{"formula": "pristine (0001) facet of hexagonal-phase La2O3", "case": "surface O atom (bonded to 3 La, and to Hf of the adsorbate; 0.5 Å above the adsorbate-free surface's top heavy atom) beside the adsorbed product of the step HfCl4 → HfCl3* + Cl*, surface coverage 0.83 nm⁻²", "xc": "r2SCAN+rVV10", "remark": "the product may have lower forms", "min. O-La bond distance [Å]": 2.43, "maximum O–La bond length [Å]": 2.74, "bond length between surface O and adsorbate Hf [Å]": 1.99}